Formula & System & Functional & Remark & Total reaction energy per atom removed [eV] \\
\hline
F-terminated β-Ga$_2$O$_3$(010) (11.6 F/nm²) & reaction Ga* + 3 F* + HCOOH(g) → Ga vacancy + GaF2(HCOO)(g) + HF(g) at a top Ga atom (originally bonded to 3 F and 2 O), surface area of 1.37 nm² per cell & rev-vdW-DF2//r2SCAN+rVV10 & r2SCAN+rVV10 missed its lab check on which materials etch; the surface is metastable, as it has a lower form & 3.60 \\
fluorinated ($\bar{1}$11) facet of m-HfO$_2$ carrying 18.3 F per square nanometre & reaction Hf* + 4 F* + CH3COOH(g) → Hf vacancy + HfF3(CH3COO)(g) + HF(g) at a top Hf atom (originally bonded to already come out onto the surface, 6.3 Å from its site, and has 6 F), rebuilt surface geometry, in-plane cell area 1.31 nm² & HSE06-D3(BJ)//r2SCAN+rVV10 & r2SCAN+rVV10 missed its lab check on which materials etch; the surface has many rebuilt forms, and lower ones may exist; the surface is metastable, as it has a lower form & 2.71 \\